Calculated properties

MgIr2O6 (P42/mnm, tetragonal) | r2SCAN | density of electronic states g(E) within roughly 0.4 eV on either side of the Fermi level 0.487 states/eV per atom
Sc4IrCu3 (I4/mmm, tetragonal), I4/mmm ordered phase, 50% dissimilar pairs | r2SCAN | density of electronic states g(E) within roughly 0.4 eV on either side of the Fermi level 0.651 states/eV per atom | energy relative to the P4/mmm ordering -17.59 meV per atom
MnPd6In (I4mm, tetragonal) | PBEsol | density of electronic states g(E) within roughly 0.4 eV on either side of the Fermi level 0.787 states/eV per atom | degree of spin polarisation around EF 7.37 % | highest spin magnetic moment among all atomic sites 3.865 Bohr magnetons
Cu2HgSnSe4 (Pmm2) | PBEsol | density of electronic states g(E) within roughly 0.4 eV on either side of the Fermi level 0.195 states/eV per atom | energy relative to the I-42m ordering 26.27 meV per atom